First-principles data

optB88-vdW run on Y2IrSi2 (P4/mbm), (100) surface, 6.4 Å film (remark: doubtful: it includes the strain energy of another functional's geometry) finished: surface formation energy = 1.69 J/m2
HISS run on Ta3Cu2Al3 (P3m1), (11-20) surface, 4.4 Å film (remark: doubtful: it includes the strain energy of another functional's geometry) finished: surface formation energy = 1.80 J/m2
r²SCAN run on Ti4RuPd (P4/mmm), (101) face, 11.7 Å slab finished: surface formation energy = 2.38 J/m2
vdW-DF2 run on MnNi3 (I4/mmm), (100) surface, 5.2 Å film (remark: not the ground state; doubtful: it includes the strain energy of another functional's geometry) finished: surface formation energy = 1.80 J/m2